compound; space group; functional; cell volume per atom [Å^3/atom]
KLaNb2O6; I-42m; vdW-DF-C09; 12.9